First-principles data

La2O2Te (#139) was studied in HSE, where its theoretical smallest direct gap equals 3.06 eV.
In the lab, NdPO4 (P21/c) shows a static permittivity of 10.3 (ceramic, microwave frequency). NdPO4 (#14) was studied in PBE+D3, where its static k value equals 11.5.